According to r²SCAN, Al2F3H3 (R32) has a formation energy of -1.93 eV per atom.